- tetragonal CsBa$_{2}$Pd$_{2}$Si$_{15}$ (No. 82): Meep, on r²SCAN wire-grid polarisation extinction ratio for 365 nm light 47.6 dB, wire-grid transmission for the passed polarisation at 365 nm 61 %
- tetragonal HfTiNi$_{2}$Ge$_{2}$ (No. 115): Meep, on r²SCAN with the gap of HSE06 wire-grid polarisation extinction ratio for 365 nm light 46.7 dB, wire-grid transmission for the passed polarisation at 365 nm 61 %
- monoclinic Hf$_{2}$Ni$_{4}$Cu (No. 12): Meep, on r²SCAN wire-grid polarisation extinction ratio for 365 nm light 36.3 dB, wire-grid transmission for the passed polarisation at 365 nm 64 %
- rhombohedral MoS$_{2}$, gap: G0W0, wavelength: 365, period: 100, width: 30, height: 150: Meep, on r²SCAN with the gap of G0W0 from r²SCAN wire-grid polarisation extinction ratio for 365 nm light 50.3 dB, wire-grid transmission for the passed polarisation at 365 nm 59 %
- hexagonal Re$_{4}$CN (No. 187): Meep, on r²SCAN wire-grid polarisation extinction ratio for 365 nm light 55.2 dB, wire-grid transmission for the passed polarisation at 365 nm 56 %
- Li3Cd2SiAs (P-4m2), gap: HSE06, wavelength: 365, period: 100, width: 30, height: 150: Meep, on r²SCAN with the gap of HSE06 wire-grid polarisation extinction ratio for 365 nm light 41.6 dB, wire-grid transmission for the passed polarisation at 365 nm 62 %
- cubic ScMgRhSn (No. 216), gap: HSE06, wavelength: 365, period: 100, width: 35, height: 150: Meep, on r²SCAN with the gap of HSE06 wire-grid polarisation extinction ratio for 365 nm light 54.0 dB, wire-grid transmission for the passed polarisation at 365 nm 45 %
- Ti2TaRe3 (Cmmm): Meep, on r²SCAN wire-grid polarisation extinction ratio for 365 nm light 55.4 dB, wire-grid transmission for the passed polarisation at 365 nm 57 %
- tetragonal TaMoN (No. 129), gap: HSE06, wavelength: 365, period: 100, width: 30, height: 150: Meep, on PBEsol wire-grid polarisation extinction ratio for 365 nm light 47.9 dB, wire-grid transmission for the passed polarisation at 365 nm 60 %
- NaLa3Al6Th4Si6O10 (R3m): Meep, on r²SCAN wire-grid polarisation extinction ratio for 365 nm light 32.3 dB, wire-grid transmission for the passed polarisation at 365 nm 64 %
- trigonal TaNi$_{2}$Te$_{2}$ (No. 164): Meep, on r²SCAN wire-grid polarisation extinction ratio for 365 nm light 28.0 dB, wire-grid transmission for the passed polarisation at 365 nm 65 %
- orthorhombic GaGe$_{3}$Si$_{4}$ (No. 25): Meep, on r²SCAN wire-grid polarisation extinction ratio for 365 nm light 42.2 dB, wire-grid transmission for the passed polarisation at 365 nm 50 %